Calculated properties

Within CHGNet 0.3.0 (machine-learned potential), chalcopyrite CuGaSe2 is found to have a frequency of the highest optical mode at Γ in the computed cell of 154.3 cm-1.
Within r²SCAN, O4SiSn (Pmmm, No. 47) is found to have a frequency of the highest optical mode at Γ in the computed cell of 936.1 cm-1.
Al3Pb (Pm-3m, No. 221) was studied in PBEsol, where its frequency of the highest optical mode at Γ in the computed cell equals 206.7 cm-1, its directionally averaged bare plasma frequency equals 11.24 eV and its product of resistivity and electron mean free path, averaged over directions equals 5.928 10⁻¹⁶ Ω m².
K2AgP (Cmcm) was studied in PBE, where its frequency of the highest optical mode at Γ in the computed cell equals 281.2 cm-1.
SiGe3O8 (P3) was studied in rigid-ion Morse (force field), where its frequency of the highest optical mode at Γ in the computed cell equals 1104 cm-1.
Within PBEsol, AsCs2H4O8P (Pm, No. 6) is found to have a frequency of the highest optical mode at Γ in the computed cell of 2715 cm-1.
Ag4BiLi8Sb3 (P-43m, No. 215) was studied in MACE-MPA-0 (machine-learned potential), where its frequency of the highest optical mode at Γ in the computed cell equals 311.7 cm-1.
Within r²SCAN, Hg2SSe (P-4m2, No. 115) is found to have a frequency of the highest optical mode at Γ in the computed cell of 250.3 cm-1 and a mixing enthalpy with respect to F-43m HgS and F-43m HgSe of 4.843 meV atom⁻¹.
Within MACE-MPA-0+D3(BJ) (machine-learned potential), Sr4HfZrSn2O12 (I4/m) is found to have a frequency of the highest optical mode at Γ in the computed cell of 774.0 cm-1 and a mixing enthalpy with respect to P4/m Sr2HfSnO6 and P4/m Sr2ZrSnO6 of 0.645 meV atom⁻¹.
Within PBEsol, Hf2O7Y2 (C2/m, No. 12) is found to have a frequency of the highest optical mode at Γ in the computed cell of 859.3 cm-1.
HfLaNaO6Zr (Cm, No. 8) was studied in MACE-MPA-0 (machine-learned potential), where its frequency of the highest optical mode at Γ in the computed cell equals 749.2 cm-1.
Within PBEsol+U, MgO2Zn (P4/mmm, No. 123) is found to have a frequency of the highest optical mode at Γ in the computed cell of 501.6 cm-1 and a mixing enthalpy with respect to Fm-3m ZnO and Fm-3m MgO of -9.065 meV atom⁻¹.
Within PBE, diamond (C) is found to have a frequency of the highest optical mode at Γ in the computed cell of 1291 cm-1.
Within PBE, O2Sn (P6_222, No. 180) is found to have a frequency of the highest optical mode at Γ in the computed cell of 852.9 cm-1.
Al2BGaN4 (Pm, No. 6) was studied in PET-OMat-S (machine-learned potential), where its frequency of the highest optical mode at Γ in the computed cell equals 900.1 cm-1.
Within MACE-MPA-0 (machine-learned potential), HfZrNb4C2N4 (C2/m) is found to have a frequency of the highest optical mode at Γ in the computed cell of 607.5 cm-1 and a mixing enthalpy with respect to Immm ZrNb2CN2 and Immm HfNb2CN2 of -2.489 meV atom⁻¹.
Within LDA, AlN2Sc (P4/mmm, No. 123) is found to have a frequency of the highest optical mode at Γ in the computed cell of 647.2 cm-1 and a mixing enthalpy with respect to Fm-3m ScN and Fm-3m AlN of 195.4 meV atom⁻¹.
Within PBEsol, NaLiCoAlO4 (Cm) is found to have a frequency of the highest optical mode at Γ in the computed cell of 641.1 cm-1, a mixing enthalpy with respect to C2/m Na2CoAlO4 and C2/m Li2CoAlO4 of 23.50 meV atom⁻¹ and a hole effective mass (harmonic mean over directions) of 4.856 m₀.
chalcopyrite As2MgSi was studied in r²SCAN, where its frequency of the highest optical mode at Γ in the computed cell equals 393.0 cm-1.
Within PBE, Ga2STe (Pmn2_1, No. 31) is found to have a frequency of the highest optical mode at Γ in the computed cell of 335.3 cm-1.
Within PBE, BaCa2O12SrTi4 (I4/mmm, No. 139) is found to have a frequency of the highest optical mode at Γ in the computed cell of 813.1 cm-1.
tetragonal O2Zr was studied in PBE, where its frequency of the highest optical mode at Γ in the computed cell equals 680.0 cm-1.
O6Sr2TiZr (I4/m, No. 87) was studied in r²SCAN, where its frequency of the highest optical mode at Γ in the computed cell equals 819.5 cm-1.
zinc-blende SiGe (F-43m) was studied in PBE, where its frequency of the highest optical mode at Γ in the computed cell equals 400.9 cm-1 and its mixing energy relative to Si and Ge in the Fd-3m structure equals 32.37 meV atom⁻¹.
Br2Cl7FNa8Tl2 (Pm, No. 6) was studied in PET-MAD-S 1.6 (machine-learned potential), where its frequency of the highest optical mode at Γ in the computed cell equals 255.3 cm-1 and its mixing enthalpy with respect to R-3m Na4TlCl4Br and R-3m Na4TlF4Br equals 8.539 meV atom⁻¹.
Within PBEsol, La4O3STe2 (C222, No. 21) is found to have a frequency of the highest optical mode at Γ in the computed cell of 458.8 cm-1, a mixing enthalpy with respect to I4/mmm La2O2Te and I4/mmm La2S2Te of 110.4 meV atom⁻¹ and a hole effective mass (harmonic mean over directions) of 0.601 m₀.
Within LDA, MoO8Pb2W (I-4, No. 82) is found to have a frequency of the highest optical mode at Γ in the computed cell of 909.8 cm-1.
Ca2HgSn (I4/mmm) was studied in PBE, where its frequency of the highest optical mode at Γ in the computed cell equals 190.3 cm-1.
AsCd2P3Sn2 (C2, No. 5) was studied in LDA, where its frequency of the highest optical mode at Γ in the computed cell equals 337.6 cm-1 and its mixing enthalpy with respect to I-42d CdSnAs2 and I-42d CdSnP2 equals 0.902 meV atom⁻¹.
Within LDA, Al2B2NP3 (P-6m2, No. 187) is found to have a frequency of the highest optical mode at Γ in the computed cell of 895.8 cm-1.
Within r²SCAN, Al3As4In (P-43m, No. 215) is found to have a frequency of the highest optical mode at Γ in the computed cell of 367.9 cm-1.
Within PBE, Al3GaP4 (P-43m, No. 215) is found to have a frequency of the highest optical mode at Γ in the computed cell of 425.9 cm-1 and a mixing enthalpy with respect to F-43m AlP and F-43m GaP of 1.478 meV atom⁻¹.